Simulation summary

| Compound | Symmetry | System | Theory | VBM depth below vacuum [eV] |
|---|---|---|---|---|
| trigonal TlFe2Cl6 | P-31m, no. 162 | (10-10) facet | DFT (r2SCAN) | 6.3 |
| rhombohedral LaGaSe2 | R-3m, no. 166 | (0001) facet | DFT (r2SCAN) | 4.9 |